Within HSE06, rhombohedral Sb2Se2Te in R3m, no. 160 (biaxially strained by -1% in the (0001) plane) (remark: doubtful: the step to a band edge, which was taken from another method's bands, may not hold here) is found to have a calculated minimum direct band gap of 0.329 eV.

Within HSE06, tetragonal BScN2 in P-4m2, no. 115 is found to have a calculated bandgap of 2.04 eV.

Within GW (G₀W₀@PBE), cubic perovskite rubidium lead trichloride is found to have a calculated minimum direct band gap of 3.382 eV.

Within HSE06@PBE, molybdomenite (lead selenite) is found to have a calculated minimum direct band gap of 3.904 eV. Experimentally, PbSeO3 (P21/m) has a band gap of 3.17 eV.

RbGaO2 in Fd-3m was studied in PBEsol, where its atomic volume equals 18.3 Å^3/atom.

Within rev-vdW-DF2, GaB5N3Sb3 in P-6m2 is found to have an atomic volume of 15.6 Å^3/atom.

Within WC, cubic tungsten phosphide in F-43m, no. 216 (remark: doubtful: it includes the strain energy of another functional's geometry) is found to have a relative energy E_rel vs. the WC-type polymorph of 1091 meV atom⁻¹.

trigonal AlGa2N3 in P3m1, no. 156 was studied in PET-OMAD-S+D3(BJ) (machine-learned potential), where its elastic stiffness c44 equals 90.03 GPa.

Within MACE-MPA-0 (machine-learned potential), tetragonal Zr2MgAs3Cl in P4/mmm, no. 123 is found to have an elastic stiffness c44 of 17.26 GPa, a Voigt-Reuss-Hill Poisson ratio ν_VRH of 0.277, an aggregate compressional wave velocity V_P of 4.760 km/s, a S-wave velocity of the polycrystalline material of 2.642 km/s and a Debye temperature from elastic constants of 311.1 K.

tetragonal NbZrHfVO8 in I-4, no. 82 (3 GPa) was studied in HSEsol, where its calculated bandgap equals 2.44 eV.

rhombohedral ZnMgNBr in R3m, no. 160 (1.5 GPa) was studied in HSE06@PBE, where its calculated bandgap equals 2.54 eV.

Within PBE+D3(BJ), monoclinic MgSnO2 in P2_1/m, no. 11 is found to have a volumetric mass density of 4.606 g/cm3, a mean NN distance of 2.041 Å, an a of 4.934 Å, a cell length b of 3.516 Å, a lattice parameter c of 7.435 Å and a lattice angle β of the conventional cell of 101.9 °.